## one Mg atom on defect-free freestanding single-layer InSe
HSE06+rVV10 on r2SCAN+rVV10 geometries results
remark: not checked against measurements; may not be converged; a trap on the path costs more to leave
energy barrier for passing through the monolayer from the landing site: 0.94 eV

## P21/c ZrO2 co-doped with 12.5% Gd and 6.25% Ge on the cation sublattice, charge-compensated by vacancies on 3.12% of O sites, fully relaxed, single Zr26Gd4Ge2O62 SQS
HSE06 results
remark: not checked against measurements
direction-averaged optical permittivity: 4.34

## the gas-phase reaction SiH3Me → SiH2 + CH4
CCSD(T)//PBE0-D3(BJ) results
remark: the same calculation in ωB97M-V missed its lab check
ΔH‡ (298 K), one step: 299.4 kJ mol⁻¹

## the aqueous cleavage of the Si-Ge bond of SiH2(GeH3)-GeH3 (a cluster model of SiGe) by water (helped by H3PO4), 3 further explicit waters, etchant at 1 mol/L, direct path with no adduct
ωB97M-V/SMD//B3LYP-D4 results
remark: this method missed its lab check; the change with temperature is unreliable; ωB97M-V's barriers for Ge and SiGe are far above those from measured etch rates
overall free-energy barrier ΔG‡ (80 °C, largest climb from the reactants or any earlier minimum): 143.6 kJ mol⁻¹
log10 of the Eyring rate constant per bond (s⁻¹) at 80 °C and 1 M etchant: -8.4
overall free-energy barrier ΔG‡ (160 °C, largest climb from the reactants or any earlier minimum): 158.9 kJ mol⁻¹
log10 of the Eyring rate constant per bond (s⁻¹) at 160 °C and 1 M etchant: -6.2

## clean Mo(110) vs. amorphous SiO2 with 4.1 OH/nm², initial uptake of Mo(CO)6 after the inhibitor methanesulfonic acid (100 Pa; a layer with a one-molecule gap in each cell wherever it stays), precursor gas at 10 Pa
transition-state theory on r2SCAN+rVV10 (no better than guessing on published processes) results
remark: this method missed its lab check on sticking probabilities; first steps on ideal surfaces, not a film's selectivity; one patch of a glass that a learned potential made; the slab has a lower form; this approach missed its lab check on selectivity; uptake on Mo(110) may be too low
log10 of the Mo(110)/SiO2 uptake rate ratio at 150 °C: -3.2
log10 of the Mo(110)/SiO2 uptake rate ratio at 250 °C: -3.4

## amorphous InGaZnO4 generated with a cooling rate of 270 K/ps, O atom (bonded to 1 In and 3 Zn at 1.89 to 2.14 Å), pristine structure from quench run 4
r2SCAN results
remark: such values missed their lab check; a learned potential made the glass; the sign means little, as η is near 1
¹⁷O QCC (C_Q): -1.37 MHz
η_Q: 0.94

## CH2 + F⁻ channel of DEA to gaseous CH2F
r2SCAN-D4//ωB97X-D3(BJ) results
remark: not checked against measurements
thermochemical onset at 0 K: 1.80 eV

## amorphous Al2O3 on an amorphous InGaZn4O7 substrate, Al atom (bonded to 4 O at 1.71 to 1.83 Å; 2.0 Å into the amorphous Al2O3 from the interface) in a stack
HSE06 results
remark: one small model of the interface
ground-state intrinsic atomic orbital charge q_IAO of Al: 1.29 e

## HfSiO4 glass, reaction Hf-O + HCl → Hf-Cl + H-O of one molecule with one Hf-O bond, for one reaction site picked to give a low-energy transition state, where O joining 1 Si and 1 Hf at 109° is displaced from Hf bonded to 5 O, breaking a 1.99 Å bond
rev-vdW-DF2 on r2SCAN+rVV10 geometries results
remark: not checked against measurements; a learned potential made the glass; the search is unsure in glasses with a metal
ΔE(free molecule + empty glass → pre-reaction complex): -0.42 eV

## HBr on amorphous Al2O3 with fluorine at 7.2 per nm², 0.90 intact molecules per nm²
rev-vdW-DF2//r2SCAN+rVV10 results
remark: not checked against measurements; one small patch, and a learned potential made the glass; the surface is metastable, as it has a lower form; a bond of the surface opens
ΔE_ads (negative means binding): -0.59 eV

## Ni(111) with adsorbed XeF2 and no other surface species or termination layer, coverage 1.20 per nm², reacted: split into Xe (unbound) and 2 × F (on Ni), 2 Xe-F bonds opened
r2SCAN+rVV10 results
closest bonding distance of adsorbate F to surface Ni: 2.01 Å

## SiO2(101) surface (α-cristobalite) bearing 4.9 OH/nm² as single silanols, reaction O-SiH2I* + O3 → O-SiHI(OOOH)* (oxidant's insertion; following O-H* + SiH2I2 → O-SiH2I* + HI; the grafted Si is bonded to one O of the surface), 1.63 nm² surface cell
transition-state theory on r2SCAN+rVV10 results
remark: not checked against measurements; one determinant describes ozone poorly
log10[k(300 °C)/s⁻¹], starting from the adsorbed state: 10.9
log10[k(400 °C)/s⁻¹], starting from the adsorbed state: 11.1

## bare Pnma-NiSi(010) (shortest cell edge along b), Cl atom (in Cl2HSi; bonded to Si) of reacted SiHCl3 (split into Cl2HSi (on Ni and Si) and Cl (on Si)), adsorption density 0.89 nm⁻²
r2SCAN on r2SCAN+rVV10 geometries results
remark: the thin slab distorts; the surface is metastable, as it has a lower form; other products may be lower
Bader effective charge of chlorine in the ground state: -0.75 e
Cl Bader charge (core-hole state, incl. hole charge): -0.05 e
Bader electrons gained by the adsorbate upon core-hole creation (overestimates the charge transfer): 0.57

## zinc-blende GaAs (F-43m), interstitial Ir, net spin 2 μB at charge +1 and 1 μB at charge 0, in a metastable form at charge +1
DD-r2SCAN results
remark: the spin is unsure; such values missed their lab check
0 K emission peak width (FWHM) for capture of a CBM electron by the +1 charge state: 0.08 eV

## shorted metal-ferroelectric-metal structure of Pca2_1 Hf0.5Zr0.5O2(001) with Mo(110) as top and bottom electrodes, 8 cation planes thick, ordered alloy, bcc Mo strained to fit the film, abrupt single-domain model, polarization counted from cubic fluorite, polarized from bottom to top, with one O vacancy between cation planes 1 and 2 from the bottom, on a site that is threefold in the bulk, one per 79 Å², neutral cell
RPBE on r2SCAN+rVV10 geometries results
remark: not checked against measurements
uncorrected E_vac relative to O2 at 0 K: 4.96 eV

## the transition state of the gas-phase ligand exchange MoOCl4 + Si2H6 → MoH(O)Cl3 + SiH3SiH2Cl, singlet path
ωB97X-D3(BJ) results
r(Mo–Cl) for the bond being broken: 2.57 Å
MBO(Mo–Cl) for the breaking bond: 0.58
r(Si–H) for the bond being broken: 1.64 Å
MBO(Si–H) for the breaking bond: 0.40
Mo-H distance (forming bond): 1.78 Å
Mayer bond order of the forming Mo-H bond: 0.48